Computed values

| Formula | Case | Method | Poisson's ratio (Hill) | Polycrystalline longitudinal sound velocity [km/s] | Polycrystalline shear wave velocity [km/s] | θ$_D$^el [K] |
|---|---|---|---|---|---|---|
| antifluorite Rb$_2$Se | under 2 GPa | DFT-PBEsol | 0.372 | 2.997 | 1.354 | 135.5 |